Calculated properties

- anatase TiO2 (I41/amd), Sn on Ti's site, net spin 1 μB at charge +1 and 0 μB at charge 0: r²SCAN (remark: one charge would lose its carrier to a band; such values missed their lab check) effective phonon energy (charge +1, along the +1/0 configuration coordinate) 30 meV, relaxation energy (charge 0, from the geometry of charge +1) 0.96 eV, Huang Rhys factor (charge 0, from the geometry of charge +1) 20, effective phonon energy (charge 0, along the +1/0 configuration coordinate) 41 meV, emission width at 0 K (electron capture at charge +1) 0.57 eV
- gas-phase proton-transfer reaction Ga(CH3)(NH2)2 + NH3 → Ga(NH2)3 + CH4: r²SCAN-D4//ωB97X-D3(BJ) reaction enthalpy at 298 K -40.2 kJ/mol
- SiH3SiH2SiH2 adsorbed on Co/Si-terminated CoSi(100) precovered with 1.9 (EtCp) per nm², 1.56 nm² cell: optB88-vdW//rev-vdW-DF2 (remark: the same calculation in rev-vdW-DF2 missed its lab check on clean surfaces; an adsorbate has partly split; an adsorbed state may be short-lived; the clean surface was searched harder than the layer; the clean surface's cell may differ in width) change in adsorption energy from the clean surface (positive if weaker) 0.24 eV
- gas-phase protolysis Ni(CH2CHCH2)Cp + HBr → NiCpBr + CH3CHCH2: r²SCAN-D4//ωB97X-D3(BJ) (remark: the same calculation in ωB97M-V missed its lab check on transition metals' reaction enthalpies) reaction enthalpy at 298 K -49.9 kJ/mol